Calculated properties

According to PBE+D3(BJ), tetragonal NaHgAs (P4/nmm) has a formation energy of -0.21 eV/atom.